Simulation summary

Crystal, System, Functional, Remark, Result
monoclinic hafnium oxide, "niobium–sulfur defect pair (Nb_Hf–S_O), most favourable atomic arrangement for each defect charge", HSE06, the supercell may bias an open shell's anisotropy; not checked against measurements, "CTL (0/-1) referenced to the valence band edge, cell volume changed hydrostatically by -1.5% 4.323 eV; CTL (0/-1) referenced to the valence band edge, cell volume changed hydrostatically by +1.5% 4.240 eV; thermodynamic transition level ε(0/-1) relative to the valence band maximum under -2% biaxial strain in the (001) plane 4.432 eV; thermodynamic transition level ε(0/-1) relative to the valence band maximum under +2% biaxial strain in the (001) plane 4.161 eV; ε(0/-1) − E_VBM under [100] uniaxial stress at -1% strain 4.323 eV; ε(0/-1) − E_VBM under [100] uniaxial stress at +1% strain 4.223 eV"
a Si vacancy near the interface of SiO2 on Si(111), "1.9 Å into the Si from interface 1, at a site bonded to 4 Si, Fermi level at the VBM of Si, against Si", HSE06, one site in one model; the carrier is trapped on other atoms nearby; not checked against measurements, defect formation energy E_f for q = -2 5.36 eV